DFT results

According to r²SCAN+rVV10 with HSE06 band edges, Be on Cd's site in wurtzite CdSe (P63mc) (in the growth that favours it most, with chemical potentials relative to the elements of -0.43 eV for Be and 0 eV for Cd) (remark: not checked against measurements) has a formation energy E_f of the defect with charge +2 for a Fermi level at the top of the valence band of 1.09 eV, a formation energy E_f of the defect with charge 0 for a Fermi level at the top of the valence band of 0.42 eV and a defect formation energy at mid-gap of 0.42 eV.
At the r²SCAN with HSE06 band edges level, a barium-for-aluminum substitution (BaAl) in cubic aluminum phosphide (growth conditions chosen to minimise the dopant's formation energy, chemical potentials of -2.41 eV (Ba) and -1.19 eV (Al) referenced to the elements) (remark: not converged with the cell's size; not checked against measurements) shows a formation energy E_f of the defect with charge +2 for a Fermi level at the top of the valence band of 3.31 eV, a formation energy E_f of the defect with charge +1 for a Fermi level at the top of the valence band of 3.06 eV, a formation energy E_f of the defect with charge 0 for a Fermi level at the top of the valence band of 3.82 eV, a formation energy E_f of the defect with charge -1 for a Fermi level at the top of the valence band of 5.24 eV and a defect formation energy at mid-gap of 3.82 eV.
At the r²SCAN with HSE06 band edges level, a phosphorus-for-sulfur substitution (PS) in ordered ZnSe0.25S0.75 (P-43m, No. 215) (alloy with ordered site occupancies, growth conditions best suited to forming the defect, μ_P − μ_P(elemental) = -0.4 eV, μ_S − μ_S(elemental) = -1.77 eV) (remark: not converged with the cell's size; not checked against measurements) shows a formation energy E_f of the defect with charge +1 for a Fermi level at the top of the valence band of 1.02 eV.
According to r²SCAN with HSE06 band edges, a zinc-for-indium substitution (ZnIn) in ordered In0.25Al0.75P (P-43m, No. 215) (alloy with ordered site occupancies, growth conditions best suited to forming the defect, μ_Zn − μ_Zn(elemental) = -0.2 eV, μ_In − μ_In(elemental) = -0.36 eV) (remark: not checked against measurements) has a formation energy E_f of the defect with charge +1 for a Fermi level at the top of the valence band of 1.54 eV, a formation energy E_f of the defect with charge 0 for a Fermi level at the top of the valence band of 1.15 eV, a formation energy E_f of the defect with charge -1 for a Fermi level at the top of the valence band of 1.34 eV and a defect formation energy at mid-gap of 0.14 eV.
At the r²SCAN+rVV10 with HSE06 band edges level, the tungsten interstitial (W_i) in cristobalite-like germanium diselenide (I-42d, No. 122) (dopant-favourable growth limit, μ_W − μ_W(elemental) = -1 eV) (remark: a lower state may be missing; not checked against measurements) shows a formation energy E_f of the defect with charge +2 for a Fermi level at the top of the valence band of 1.75 eV, a formation energy E_f of the defect with charge +1 for a Fermi level at the top of the valence band of 2.70 eV, a formation energy E_f of the defect with charge 0 for a Fermi level at the top of the valence band of 3.94 eV, a formation energy E_f of the defect with charge -1 for a Fermi level at the top of the valence band of 5.63 eV, a formation energy E_f of the defect with charge -2 for a Fermi level at the top of the valence band of 7.32 eV and a formation energy E_f of the defect with charge -3 for a Fermi level at the top of the valence band of 9.27 eV.
At the r²SCAN+rVV10 with HSE06 band edges level, C on Mo's site in 2H-MoSe2 (P63/mmc) (in the growth that favours it most, with chemical potentials relative to the elements of 0 eV for C and -2.27 eV for Mo) (remark: not checked against measurements) shows a formation energy E_f of the defect with charge -3 for a Fermi level at the top of the valence band of 8.69 eV.
At the r²SCAN with HSE06 band edges + a polaron self-interaction correction level, a lithium-for-strontium substitution (LiSr) in Aurivillius-phase strontium bismuth tantalate (Cmc2_1, No. 36) (growth conditions chosen to minimise the dopant's formation energy, chemical potentials of -2.93 eV (Li) and -6.07 eV (Sr) referenced to the elements) (remark: not checked against measurements) shows a formation energy E_f of the defect with charge 0 for a Fermi level at the top of the valence band of 1.88 eV.
According to r²SCAN+rVV10 with HSE06 band edges, interstitial Cl in Al4Sb3As (P-43m) (an ordered alloy, in the growth that favours it most, with chemical potentials relative to the elements of -2.31 eV for Cl) (remark: a lower state may be missing; not checked against measurements) has a formation energy E_f of the defect with charge +1 for a Fermi level at the top of the valence band of 2.23 eV, a formation energy E_f of the defect with charge 0 for a Fermi level at the top of the valence band of 3.02 eV, a formation energy E_f of the defect with charge -1 for a Fermi level at the top of the valence band of 3.34 eV and a defect formation energy at mid-gap of 2.63 eV.
At the r²SCAN with HSE06 band edges + a hydrogenic model with r²SCAN's band mass level, a zirconium-for-zinc substitution (ZrZn) in zinc orthostannate (P4_122, No. 91) (substitutional 4a site bonded to 6 O, mean bond length at the site 2.13 Å, chemical-potential limit that minimises the formation energy, μ_Zr − μ_Zr(elemental) = -5.63 eV, μ_Zn − μ_Zn(elemental) = -0.48 eV) (remark: not checked against measurements) shows a formation energy E_f of the defect with charge +1 for a Fermi level at the top of the valence band of -1.16 eV and a formation energy E_f of the defect with charge 0 for a Fermi level at the top of the valence band of 2.08 eV.
At the r²SCAN+rVV10 with HSE06 band edges level, the molybdenum interstitial (Mo_i) in BiSbTe3 (P2/m, No. 10) (ordered alloy, at the chemical-potential limit that minimizes the defect formation energy, μ_Mo = -0.48 eV referenced to the element) (remark: an unsure finite-size correction; a lower state may be missing; not checked against measurements) shows a formation energy E_f of the defect with charge +3 for a Fermi level at the top of the valence band of 1.33 eV, a formation energy E_f of the defect with charge +2 for a Fermi level at the top of the valence band of 1.84 eV, a formation energy E_f of the defect with charge +1 for a Fermi level at the top of the valence band of 2.20 eV, a formation energy E_f of the defect with charge 0 for a Fermi level at the top of the valence band of 2.72 eV and a defect formation energy at mid-gap of 2.24 eV.
At the r²SCAN with HSE06 band edges level, a beryllium-for-hafnium substitution (BeHf) in ordered Hf0.5Zr0.5O2 (Cmmm, No. 65) (growth conditions chosen to minimise the dopant's formation energy, chemical potentials of -4.85 eV (Be) and -9.21 eV (Hf) referenced to the elements) (remark: the host itself is unstable; the chemical potentials are unsure; not checked against measurements) shows a formation energy E_f of the defect with charge +2 for a Fermi level at the top of the valence band of 2.81 eV, a formation energy E_f of the defect with charge +1 for a Fermi level at the top of the valence band of 3.82 eV, a formation energy E_f of the defect with charge -2 for a Fermi level at the top of the valence band of 6.95 eV and a defect formation energy at mid-gap of 1.65 eV.
According to r²SCAN with HSE06 band edges, Ag on Al's site in Ga3AlP4 (P-43m) (an ordered alloy, in the growth that favours it most, with chemical potentials relative to the elements of 0 eV for Ag and -1.42 eV for Al) (remark: the defect may not keep this charge in a larger cell; not checked against measurements) has a formation energy E_f of the defect with charge +2 for a Fermi level at the top of the valence band of 2.97 eV.
According to r²SCAN+rVV10 with HSE06 band edges, Ga on Al's site in Al2SbAs (P-4m2) (an ordered alloy, in the growth that favours it most, with chemical potentials relative to the elements of -0.41 eV for Ga and -0.48 eV for Al) (remark: not checked against measurements) has a formation energy E_f of the defect with charge 0 for a Fermi level at the top of the valence band of 0.16 eV and a defect formation energy at mid-gap of 0.16 eV.
According to r²SCAN with HSE06 band edges, the argon interstitial (Ar_i) in zinc-blende boron nitride (dopant-favourable growth limit, μ_Ar − μ_Ar(elemental) = 0 eV) (remark: a lower state may be missing; an unsure finite-size correction; not checked against measurements) has a formation energy E_f of the defect with charge +3 for a Fermi level at the top of the valence band of 19.70 eV and a formation energy E_f of the defect with charge +2 for a Fermi level at the top of the valence band of 19.39 eV.
According to r²SCAN with HSE06 band edges, a carbon-for-aluminum substitution (CAl) in ordered Ga0.25Al0.75P (P-43m, No. 215) (alloy with ordered site occupancies, growth conditions best suited to forming the defect, μ_C − μ_C(elemental) = 0 eV, μ_Al − μ_Al(elemental) = -1.49 eV) (remark: not checked against measurements) has a formation energy E_f of the defect with charge +1 for a Fermi level at the top of the valence band of 2.33 eV, a formation energy E_f of the defect with charge 0 for a Fermi level at the top of the valence band of 3.95 eV, a formation energy E_f of the defect with charge -1 for a Fermi level at the top of the valence band of 5.80 eV and a defect formation energy at mid-gap of 3.48 eV.
According to r²SCAN with HSE06 band edges, Sc on Zn's site in MgZnO2 (Pmc21) (an ordered alloy, in the growth that favours it most, with chemical potentials relative to the elements of -4.73 eV for Sc and 0 eV for Zn) (remark: the host itself is unstable; the chemical potentials are unsure; not checked against measurements) has a formation energy E_f of the defect with charge +1 for a Fermi level at the top of the valence band of -2.37 eV and a defect formation energy at mid-gap of -0.44 eV.
At the r²SCAN+rVV10 with HSE06 band edges + a polaron self-interaction correction level, a scandium-for-zinc substitution (ScZn) in ordered Mg0.5Zn0.5Se (P-4m2, No. 115) (alloy with ordered site occupancies, growth conditions best suited to forming the defect, μ_Sc − μ_Sc(elemental) = -2.46 eV, μ_Zn − μ_Zn(elemental) = 0 eV) (remark: not checked against measurements) shows a formation energy E_f of the defect with charge 0 for a Fermi level at the top of the valence band of 1.42 eV.
According to r²SCAN+rVV10 with HSE06 band edges, a vanadium-for-gallium substitution in gallium antimonide (growth conditions chosen to minimise the dopant's formation energy, chemical potentials of -0.36 eV (V) and -0.29 eV (Ga) referenced to the elements) (remark: an unsure finite-size correction; not checked against measurements) has a formation energy E_f of the defect with charge 0 for a Fermi level at the top of the valence band of 1.27 eV, a formation energy E_f of the defect with charge -1 for a Fermi level at the top of the valence band of 2.04 eV and a defect formation energy at mid-gap of 1.27 eV.
According to r²SCAN with HSE06 band edges, a copper-for-aluminum substitution (CuAl) in ordered In0.5Al0.5P (P-4m2, No. 115) (growth conditions chosen to minimise the dopant's formation energy, chemical potentials of -0.08 eV (Cu) and -1.28 eV (Al) referenced to the elements) (remark: not converged with the cell's size; not checked against measurements) has a formation energy E_f of the defect with charge 0 for a Fermi level at the top of the valence band of 1.81 eV.
At the r²SCAN+rVV10 with HSE06 band edges level, Cd on Ga's site in GaAlSb2 (P-4m2) (an ordered alloy, in the growth that favours it most, with chemical potentials relative to the elements of 0 eV for Cd and -0.25 eV for Ga) (remark: not checked against measurements) shows a formation energy E_f of the defect with charge -1 for a Fermi level at the top of the valence band of 0.83 eV and a defect formation energy at mid-gap of 0.28 eV.
According to r²SCAN with HSE06 band edges, the nitrogen interstitial (N_i) in ordered Mg0.125Zn0.875Se (F-43m, No. 216) (ordered alloy, at the chemical-potential limit that minimizes the defect formation energy, μ_N = -1.03 eV referenced to the element) (remark: a lower state may be missing; not checked against measurements) has a formation energy E_f of the defect with charge -3 for a Fermi level at the top of the valence band of 11.83 eV and a defect formation energy at mid-gap of 4.43 eV.
At the r²SCAN+rVV10 with HSE06 band edges level, the tantalum interstitial (Ta_i) in arsenic selenide (C2/m, No. 12) (dopant-favourable growth limit, μ_Ta − μ_Ta(elemental) = -2.43 eV) (remark: a lower state may be missing; the guest may have taken a host atom's site; an unsure finite-size correction; not checked against measurements) shows a formation energy E_f of the defect with charge +5 for a Fermi level at the top of the valence band of 0.36 eV.
According to r²SCAN with HSE06 band edges, Ni on Al's site in CuAu-ordered GaAlAs2 (P-4m2) (an ordered alloy, in the growth that favours it most, with chemical potentials relative to the elements of -0.36 eV for Ni and -1.02 eV for Al) (remark: not checked against measurements) has a formation energy E_f of the defect with charge 0 for a Fermi level at the top of the valence band of 1.52 eV, a formation energy E_f of the defect with charge -1 for a Fermi level at the top of the valence band of 2.21 eV, a formation energy E_f of the defect with charge -2 for a Fermi level at the top of the valence band of 3.79 eV and a defect formation energy at mid-gap of 1.29 eV.
At the r²SCAN with HSE06 band edges + a hydrogenic model with r²SCAN's band mass level, a tellurium-for-arsenic substitution (TeAs) in ordered AlSb0.125As0.875 (F-43m, No. 216) (ordered-alloy host, defect on the 24g Wyckoff position with 4 Al neighbours (mean distance 2.47 Å), growth extreme that favours the defect, μ_Te − μ_Te(elemental) = -0.92 eV, μ_As − μ_As(elemental) = -1.22 eV) (remark: not checked against measurements) shows a formation energy E_f of the defect with charge 0 for a Fermi level at the top of the valence band of 0.84 eV.
At the r²SCAN+rVV10 with HSE06 band edges level, a lead-for-antimony substitution (PbSb) in orthorhombic antimony triselenide (Pnma, No. 62) (at the 4c position, 6 × Se at ⟨d⟩ = 2.95 Å, under the growth limit most favourable to the dopant (Δμ_Pb = -1.32 eV, Δμ_Sb = -0.71 eV, zero = pure element)) (remark: not checked against measurements) shows a formation energy E_f of the defect with charge +1 for a Fermi level at the top of the valence band of 0.23 eV, a formation energy E_f of the defect with charge -1 for a Fermi level at the top of the valence band of 0.72 eV and a defect formation energy at mid-gap of 0.01 eV.
At the HSE06 hybrid DFT level, Pd on Ti's site in tetragonal PbTiO3 (P4mm) (with the pure elements as reservoirs) (remark: a hybrid suits this metal reservoir poorly; not checked against measurements) shows a formation energy E_f of the defect with charge -4 for a Fermi level at the top of the valence band of 16.29 eV.
According to r²SCAN+rVV10 with HSE06 band edges, a tellurium-for-selenium substitution (TeSe) in rock-salt lead selenide (growth conditions chosen to minimise the dopant's formation energy, chemical potentials of -0.97 eV (Te) and -1.33 eV (Se) referenced to the elements) (remark: not checked against measurements) has a formation energy E_f of the defect with charge 0 for a Fermi level at the top of the valence band of 0.14 eV and a defect formation energy at mid-gap of 0.14 eV.
According to r²SCAN with HSE06 band edges, a gallium-for-dysprosium substitution (GaDy) in bixbyite dysprosia (substitutional 8a site bonded to 6 O, mean bond length at the site 2.28 Å, chemical-potential limit that minimises the formation energy, μ_Ga − μ_Ga(elemental) = -3.89 eV, μ_Dy − μ_Dy(elemental) = -7.83 eV) (remark: the guest's 4f shell is frozen; not checked against measurements) has a formation energy E_f of the defect with charge +2 for a Fermi level at the top of the valence band of 0.58 eV, a formation energy E_f of the defect with charge 0 for a Fermi level at the top of the valence band of 1.62 eV and a defect formation energy at mid-gap of 1.62 eV.
At the HSE06 hybrid DFT level, a potassium-for-gallium substitution (KGa) in ordered Ga0.125Al0.875N (Cm, No. 8) (ordered alloy, elemental reference states for all atomic chemical potentials) (remark: not checked against measurements) shows a formation energy E_f of the defect with charge -2 for a Fermi level at the top of the valence band of 11.96 eV.
At the r²SCAN+rVV10 with HSE06 band edges level, interstitial W in Ge4Se3S (P-1) (an ordered alloy, in the growth that favours it most, with chemical potentials relative to the elements of -1.54 eV for W) (remark: a lower state may be missing; not checked against measurements) shows a formation energy E_f of the defect with charge +4 for a Fermi level at the top of the valence band of 3.07 eV, a formation energy E_f of the defect with charge +3 for a Fermi level at the top of the valence band of 3.25 eV, a formation energy E_f of the defect with charge +2 for a Fermi level at the top of the valence band of 3.63 eV, a formation energy E_f of the defect with charge +1 for a Fermi level at the top of the valence band of 4.15 eV, a formation energy E_f of the defect with charge 0 for a Fermi level at the top of the valence band of 4.77 eV and a formation energy E_f of the defect with charge -1 for a Fermi level at the top of the valence band of 5.79 eV.
At the r²SCAN with HSE06 band edges level, a selenium-for-oxygen substitution (SeO) in ferroelectric lithium tantalate (R3c, No. 161) (growth conditions chosen to minimise the dopant's formation energy, chemical potentials of -0.09 eV (Se) and -3.31 eV (O) referenced to the elements) (remark: not checked against measurements) shows a formation energy E_f of the defect with charge +4 for a Fermi level at the top of the valence band of -7.53 eV, a formation energy E_f of the defect with charge +3 for a Fermi level at the top of the valence band of -4.72 eV, a formation energy E_f of the defect with charge +2 for a Fermi level at the top of the valence band of -2.94 eV, a formation energy E_f of the defect with charge +1 for a Fermi level at the top of the valence band of -0.01 eV, a formation energy E_f of the defect with charge 0 for a Fermi level at the top of the valence band of 2.76 eV and a defect formation energy at mid-gap of 2.50 eV.
According to r²SCAN+rVV10 with HSE06 band edges, the silicon interstitial (Si_i) in ordered Mg0.75Cd0.25Te (P-43m, No. 215) (ordered alloy, at the chemical-potential limit that minimizes the defect formation energy, μ_Si = 0 eV referenced to the element) (remark: a lower state may be missing; an unsure finite-size correction; not checked against measurements) has a formation energy E_f of the defect with charge +3 for a Fermi level at the top of the valence band of 0.42 eV.